| compound | space group | case | functional | result |
|---|---|---|---|---|
| AgInSe2 | R-3m | (10-11) surface | the study of adsorption in BEEF-vdW (on RPBE's structures) | Bayesian error estimate for the OH adsorption energy (BEEF-vdW) 0.29 eV; Bayesian error estimate for the OOH adsorption energy (BEEF-vdW) 0.52 eV; σ_BEEF-vdW(ΔE_ads(OH) − ΔE_ads(OOH)) 0.28 eV |
| rhombohedral Pt8 Te7 | R3m | (0001) facet, slab: large | the study of adsorption in BEEF-vdW (on RPBE's structures) | Bayesian error estimate for the OH adsorption energy (BEEF-vdW) 0.43 eV; Bayesian error estimate for the OOH adsorption energy (BEEF-vdW) 0.47 eV; σ_BEEF-vdW(ΔE_ads(OH) − ΔE_ads(OOH)) 0.23 eV |
| monoclinic Au5 Nb7 Pd14 Pt1 | Cm | (001) facet, slab: large | the study of adsorption in BEEF-vdW (on RPBE's structures) | Bayesian error estimate for the OH adsorption energy (BEEF-vdW) 0.13 eV |
| RhBi2 | P21/c | (100) surface, slab: large | the study of adsorption in BEEF-vdW (on RPBE's structures) | Bayesian error estimate for the OH adsorption energy (BEEF-vdW) 0.14 eV; Bayesian error estimate for the OOH adsorption energy (BEEF-vdW) 0.26 eV; σ_BEEF-vdW(ΔE_ads(OH) − ΔE_ads(OOH)) 0.17 eV |
| rhombohedral Pt13 Te15 | R3m | (0001) facet, slab: large | the study of adsorption in BEEF-vdW (on RPBE's structures) | Bayesian error estimate for the OH adsorption energy (BEEF-vdW) 0.11 eV; Bayesian error estimate for the OOH adsorption energy (BEEF-vdW) 0.27 eV; σ_BEEF-vdW(ΔE_ads(OH) − ΔE_ads(OOH)) 0.18 eV |